## MoS3 (P-421m)
r²SCAN results
density of states within about 0.4 eV of the Fermi level: 0.533 states/eV per atom

## Ti2MoCo6Ni3 (R3m, No. 160)
r²SCAN results
density of states within about 0.4 eV of the Fermi level: 0.853 states/eV per atom
shear modulus (Hill average): 123.6 GPa
Young's modulus (Hill average): 317.5 GPa
elastic constant C11: 420.2 GPa
elastic constant C12: 167.3 GPa
elastic constant C13: 142.0 GPa

## BaFePtP2 (F222, No. 22), -1.5% uniaxial strain along [110]
TM results
density of states within about 0.4 eV of the Fermi level: 0.641 states/eV per atom
largest spin moment on one atom: 1.720 μB

## YFe2Al2 (I4/mmm, No. 139), spins ferromagnetic
GGA-PBEsol results
density of states within about 0.4 eV of the Fermi level: 1.062 states/eV per atom
spin polarisation near the Fermi level: -25.38 %
largest spin moment on one atom: 0.686 μB

## Pd5Cu3 (P6_3/mcm, No. 193)
rev-vdW-DF2 results
density of states within about 0.4 eV of the Fermi level: 1.164 states/eV per atom

## AgSb2F12 (P-1, No. 2)
HSE06+D3(BJ) results
remark: doubtful: the average over energy may be far from the value at the Fermi level itself, and can even change the other way
density of states within about 0.4 eV of the Fermi level: 0.171 states/eV per atom

## Ba2CoNi3P8 (P-4m2)
r²SCAN results
density of states within about 0.4 eV of the Fermi level: 0.451 states/eV per atom

## La2CuO4 (Cmce, No. 64)
optB88-vdW results
density of states within about 0.4 eV of the Fermi level: 0.159 states/eV per atom

## Nb4Pd3PtSi8 (I-42m)
N12 results
density of states within about 0.4 eV of the Fermi level: 0.530 states/eV per atom

## Fe3CuPtNi7 (Pmmm, No. 47)
DFT-LDA results
density of states within about 0.4 eV of the Fermi level: 0.990 states/eV per atom
spin polarisation near the Fermi level: -59.46 %
largest spin moment on one atom: 2.789 μB

## Fe3CoPtNi7 (Pmm2, No. 25)
HSE results
density of states within about 0.4 eV of the Fermi level: 0.185 states/eV per atom
spin polarisation near the Fermi level: 0.29 %
largest spin moment on one atom: 3.530 μB

## V8Ga4BC3 (R3m), +1.6% biaxial strain in the (0001) plane
revTPSS results
density of states within about 0.4 eV of the Fermi level: 0.551 states/eV per atom

## Nb4Mo2Si3Ge (Amm2, No. 38)
r2SCAN+D3(BJ) results
density of states within about 0.4 eV of the Fermi level: 0.578 states/eV per atom

## Hf3Zr2VN6 (P3m1, No. 156)
SOGGA11 results
density of states within about 0.4 eV of the Fermi level: 0.434 states/eV per atom

## Ta3IrNi3Si5 (R3m, No. 160)
r²SCAN results
density of states within about 0.4 eV of the Fermi level: 0.383 states/eV per atom

## CrHgO2 (R-3m, No. 166), spins up-down-up-down
LDA (VWN) results
density of states within about 0.4 eV of the Fermi level: 0.692 states/eV per atom
largest spin moment on one atom: 1.968 μB
energy relative to the parallel start: 78.13 meV per Cr atom

## AuZnAs (P4/nmm, No. 129)
SCAN+rVV10 results
remark: doubtful
density of states within about 0.4 eV of the Fermi level: 0.392 states/eV per atom

## Ru2ZnGa (I4/mmm)
GGA-PBEsol results
density of states within about 0.4 eV of the Fermi level: 0.937 states/eV per atom
highest zone-centre vibration of the computed cell: 236.3 cm⁻¹

## Cu4Co8Sn3Si (R-3m)
vdW-DF2 results
remark: doubtful: the average over energy may be far from the value at the Fermi level itself, and can even change the other way
density of states within about 0.4 eV of the Fermi level: 0.993 states/eV per atom

## Cu6Hf2TiAs6 (P-31m, No. 162)
HSE results
density of states within about 0.4 eV of the Fermi level: 0.172 states/eV per atom

## Ag7AuGa2Sb (Cm)
rMS-RPBEl results
density of states within about 0.4 eV of the Fermi level: 0.306 states/eV per atom

## In3Bi3Se7S (R3m, No. 160)
r²SCAN results
density of states within about 0.4 eV of the Fermi level: 0.241 states/eV per atom

## BeCu2PbSe4 (Ama2, No. 40), +4.5% shear strain between [010] and [001]
BEEF-vdW results
density of states within about 0.4 eV of the Fermi level: 0.428 states/eV per atom

## Ti3Rh6SnPb2 (Immm, No. 71), on the lattice of Ti3Rh6SnGe2
r²SCAN results
density of states within about 0.4 eV of the Fermi level: 0.480 states/eV per atom

## CoFe8Ni3 (P2/m), on the lattice of CoFe8Pt3
HSEsol results
density of states within about 0.4 eV of the Fermi level: 0.358 states/eV per atom
spin polarisation near the Fermi level: -34.64 %
largest spin moment on one atom: 3.424 μB

## In4Ga3P5As2 (R3m, No. 160), on the lattice of In4Ga3P5Sb2
r²SCAN results
density of states within about 0.4 eV of the Fermi level: 0.412 states/eV per atom

## C28H15N5 (P-1), at 2 GPa
optB86b-vdW results
density of states within about 0.4 eV of the Fermi level: 0.095 states/eV per atom

## Cu4ZnCdAl2Te8 (Amm2, No. 38), +1% biaxial strain in the (001) plane
vdW-DF2 results
density of states within about 0.4 eV of the Fermi level: 0.496 states/eV per atom

## MgTiRh4Zn2 (I-4m2)
N12 results
density of states within about 0.4 eV of the Fermi level: 0.427 states/eV per atom

## Co8Fe4AlSi3 (Pm-3m, No. 221)
r²SCAN results
density of states within about 0.4 eV of the Fermi level: 0.264 states/eV per atom
spin polarisation near the Fermi level: 20.48 %
largest spin moment on one atom: 3.045 μB

## Ti2MoWPt2Al10 (Fmm2, No. 42), at 5 GPa
vdW-DF2 results
density of states within about 0.4 eV of the Fermi level: 0.550 states/eV per atom

## Sn6P3Se4S2 (C2/m)
rev-vdW-DF2 results
density of states within about 0.4 eV of the Fermi level: 0.252 states/eV per atom